First-principles data

When Ca4IrZn in C2/c, monoclinic is calculated with HSE06, the calculated energy band gap is 0.00 eV.
We ran PBEsol on the Zr_Al defect (site 2 of 2) in CaAl2O4 (calcium monoaluminate) in P2_1/m, monoclinic (1 of 8 replaced) (remark: doubtful: differences from other cells or methods may come from unequal k-meshes, smearings or other settings) and found that its largest single-site spin moment (m_max) is 0.253 μB.
We ran BEEF-vdW on TaW3S7Se in Pm, monoclinic and found that its density of states N(E) averaged over approximately E_F ± 0.4 eV is 0.273 states/eV per atom.
We ran PBEsol on the (010) face of Ni2AgSn in Ama2, orthorhombic (thickness t = 9.6 Å) and found that its work function is 4.56 eV.
When the neutral Ge_Co defect (6-fold site) in Ti4Co7Ge3Si3 in R3m, rhombohedral (34 atoms per supercell) is calculated with LDA, the density of states N(E) averaged over approximately E_F ± 0.4 eV is 0.811 states/eV per atom.
When LiAg4Cu in Amm2, orthorhombic is calculated with PBEsol, the formation energy from the elements is -0.01 eV/atom.
When the (010) face of Ba2Se3 in P-1, triclinic (thickness t = 9.8 Å) is calculated with PET-OMat-S+D3(BJ) (machine-learned potential), the surface energy per unit area is 0.55 J/m2.
When the (10-11) face of Pd2NiSn4 in R-3m, rhombohedral (thickness t = 14.4 Å) is calculated with PET-OMat-S (machine-learned potential), the surface energy per unit area is 0.63 J/m2.
We ran r2SCAN+SOC on the (11-20) surface of ScZrN2 in R-3m (11.2 Å film) (remark: doubtful) and found that its density of states N(E) averaged over approximately E_F ± 0.2 eV is 0.318 states/eV per atom.
We ran vdW-DF3-opt2 on the (100) face of α-divanadium pentoxide (thickness t = 5.3 Å) and found that its electron affinity is 5.97 eV. Experimentally, V2O5 (Pmmn) has an electron affinity of 6.46 eV.
We ran mBEEF on an atomically thin sheet of InNbO3 in R-3, rhombohedral (N = 4 layers) and found that its VBM depth below vacuum is 4.43 eV.
We ran r2SCAN on SiSn in Pmm2, orthorhombic and found that its cell parameter a is 4.210 Å, its cell parameter along the b axis is 4.249 Å and its unit-cell edge length c is 18.12 Å.
When the (100) face of Ag2Al2SSe3 in C2, monoclinic (thickness t = 16.3 Å) is calculated with PBEsol, the electron affinity is 4.75 eV.
When Nb4Cu8AlGa3 in I4/mmm, tetragonal is calculated with PBEsol, the formation energy from the elements is -0.07 eV/atom.
When ZrSe2 (zirconium(IV) selenide) in Fd-3m, cubic is calculated with r2SCAN, the bulk modulus is 39 GPa.
We ran vdW-DF2 on the (100) face of CuSnBiTe3 in P2_1/m, monoclinic (thickness t = 9.0 Å) (remark: doubtful: it includes the strain energy of another functional's geometry) and found that its surface energy per unit area is 0.30 J/m2.